{"formula": "Sn2YLaSb2O12", "sg": "P31m, no. 157", "case": "+0.75% (0001) biaxial strain", "xc": "r2SCAN meta-GGA", "electron effective mass m* [m0]": 0.53}
{"formula": "AlWO4", "sg": "C2/m, no. 12", "case": "-1.2% (001) biaxial strain", "xc": "v2-sregTM", "remark": "doubtful", "electron effective mass m* [m0]": 3.30}
{"formula": "Ge6SSe3Te2", "sg": "P3m1, no. 156", "case": "+3% (0001) biaxial strain", "xc": "HSE06 hybrid DFT", "electron effective mass m* [m0]": 0.27}
{"formula": "InAl2P3", "sg": "C2/m", "case": "at 1.5 GPa", "xc": "SCAN", "remark": "doubtful", "electron effective mass m* [m0]": 0.24}
{"formula": "3R-copper indium oxide", "case": "+1.12% shear deformation between [0001] and [11-20]", "xc": "HSE06 hybrid DFT", "electron effective mass m* [m0]": 0.46}
{"formula": "WOBr2I2", "sg": "P1, no. 1", "xc": "rev-vdW-DF2", "electron effective mass m* [m0]": 0.41}
{"formula": "rhombohedral Se", "sg": "R-3", "case": "at 1.5 GPa", "xc": "vdW-DF3-opt2", "electron effective mass m* [m0]": 0.20}
{"formula": "OsBaF6", "sg": "R-3, no. 148", "xc": "HISS", "remark": "doubtful", "electron effective mass m* [m0]": 6.69}